DFT (PBE) run on InTe-II finished: near-Fermi-level density of states (DOS, window half-width ≈ 0.2 eV) = 0.507 states/eV per atom
revPBE+SOC run on MoTaS4 (P-6m2) finished: near-Fermi-level density of states (DOS, window half-width ≈ 0.2 eV) = 0.370 states/eV per atom
DFT (PBEsol) run on Ag2CuSn (Pmn21) finished: near-Fermi-level density of states (DOS, window half-width ≈ 0.2 eV) = 0.256 states/eV per atom
LAK run on Cu3Au-type PtNi3 finished: near-Fermi-level density of states (DOS, window half-width ≈ 0.2 eV) = 1.129 states/eV per atom, Fermi-surface average of vF = 2.848 10⁵ m/s, spin polarisation of the electronic states near the Fermi level = -76.06 %, largest atomic spin magnetic moment = 0.999 μ_B
DFT (PBE) run on SnMn3 (P6_3/mmc), ε_biax = +1% in the (0001) plane (remark: doubtful) finished: near-Fermi-level density of states (DOS, window half-width ≈ 0.2 eV) = 0.816 states/eV per atom, spin polarisation of the electronic states near the Fermi level = -11.36 %
DFT (PBEsol) run on NiCoSi4 (P4/mmm), ε_biax = -3% in the (001) plane finished: near-Fermi-level density of states (DOS, window half-width ≈ 0.2 eV) = 0.180 states/eV per atom, average in-plane stress (tensile positive) = -6.904 GPa
DFT-LDA run on Pt6Ge2Si (P-62m), -1% uniaxial strain along [1-100] finished: near-Fermi-level density of states (DOS, window half-width ≈ 0.2 eV) = 0.208 states/eV per atom, total energy per atom referenced to zero strain = 0.446 meV/atom, axial stress under uniaxial loading (tensile positive) = -0.957 GPa
DFT (r2SCAN) run on MoReO6 (P4/mmm), ε_biax = +2% in the (001) plane finished: near-Fermi-level density of states (DOS, window half-width ≈ 0.2 eV) = 0.164 states/eV per atom, total energy per atom referenced to zero strain = 21.61 meV/atom, average in-plane stress (tensile positive) = 12.07 GPa
WC run on TaCuAgPt (Pmmm) (remark: doubtful) finished: near-Fermi-level density of states (DOS, window half-width ≈ 0.2 eV) = 0.687 states/eV per atom, Fermi-surface average of vF = 3.694 10⁵ m/s
revPBE run on CdFeCo2 (Fm-3m) finished: near-Fermi-level density of states (DOS, window half-width ≈ 0.2 eV) = 1.001 states/eV per atom, Fermi-surface average of vF = 2.699 10⁵ m/s, spin polarisation of the electronic states near the Fermi level = -61.58 %, largest atomic spin magnetic moment = 2.798 μ_B
DFT (PBEsol) run on rock-salt NdS, +2.4% uniaxial deformation along [001], cell otherwise fixed finished: near-Fermi-level density of states (DOS, window half-width ≈ 0.2 eV) = 1.757 states/eV per atom, Fermi-surface average of vF = 1.469 10⁵ m/s, spin polarisation of the electronic states near the Fermi level = 85.97 %, largest atomic spin magnetic moment = 3.727 μ_B
DFT-LDA run on HfN (F-43m) finished: near-Fermi-level density of states (DOS, window half-width ≈ 0.2 eV) = 0.320 states/eV per atom, Fermi-surface average of vF = 7.387 10⁵ m/s
DFT (PBE) run on Ga2TaSc (Pmm2) finished: near-Fermi-level density of states (DOS, window half-width ≈ 0.2 eV) = 0.698 states/eV per atom, Fermi-surface average of vF = 3.097 10⁵ m/s
DFT (r2SCAN) run on Ru3NbTi2 (P4/mmm) finished: near-Fermi-level density of states (DOS, window half-width ≈ 0.2 eV) = 0.500 states/eV per atom
DFT (PBE) run on Cu6PtRh (P-6m2), ε_biax = -2% in the (10-10) plane finished: near-Fermi-level density of states (DOS, window half-width ≈ 0.2 eV) = 0.550 states/eV per atom, total energy per atom referenced to zero strain = 6.094 meV/atom, average in-plane stress (tensile positive) = -4.059 GPa
DFT (PBE) run on Pt6HgSn (R-3m) finished: near-Fermi-level density of states (DOS, window half-width ≈ 0.2 eV) = 0.526 states/eV per atom
DFT (PBE) run on FeMnCs2S4 (Imm2), ε_biax = -3% in the (001) plane (remark: not the ground state; doubtful) finished: near-Fermi-level density of states (DOS, window half-width ≈ 0.2 eV) = 0.296 states/eV per atom, spin polarisation of the electronic states near the Fermi level = 6.79 %
DFT (PBEsol) run on PdPtSi2 (P2_1/m), -1% uniaxial deformation along [100] finished: near-Fermi-level density of states (DOS, window half-width ≈ 0.2 eV) = 0.235 states/eV per atom, total energy per atom referenced to zero strain = 1.081 meV/atom, axial stress under uniaxial loading (tensile positive) = -2.066 GPa
DFT (PBEsol) run on CaTaFe4 (F-43m), +3% biaxial strain in the (001) plane finished: near-Fermi-level density of states (DOS, window half-width ≈ 0.2 eV) = 0.748 states/eV per atom, spin polarisation of the electronic states near the Fermi level = 11.04 %, largest atomic spin magnetic moment = 1.768 μ_B, average in-plane stress (tensile positive) = 4.848 GPa
RPBE run on InAg (P-6m2), +2.25% uniaxial deformation along [11-20], cell otherwise fixed finished: near-Fermi-level density of states (DOS, window half-width ≈ 0.2 eV) = 0.326 states/eV per atom, Fermi-surface average of vF = 11.05 10⁵ m/s, total energy per atom referenced to zero strain = 2.276 meV/atom, axial stress under uniaxial loading (tensile positive) = 1.255 GPa
DFT (PBEsol) run on Ti3HfSi4 (Pm), ε_biax = -1% in the (001) plane finished: near-Fermi-level density of states (DOS, window half-width ≈ 0.2 eV) = 0.290 states/eV per atom, total energy per atom referenced to zero strain = 3.197 meV/atom, average in-plane stress (tensile positive) = -2.999 GPa
DFT (PBEsol) run on anatase IrO2 finished: near-Fermi-level density of states (DOS, window half-width ≈ 0.2 eV) = 0.592 states/eV per atom
WC run on Nb2TaHfSi4 (Pmmm), at a pressure of 20 GPa finished: near-Fermi-level density of states (DOS, window half-width ≈ 0.2 eV) = 0.434 states/eV per atom
DFT (PBE) run on BiInSr (P6_3/mmc) finished: near-Fermi-level density of states (DOS, window half-width ≈ 0.2 eV) = 0.377 states/eV per atom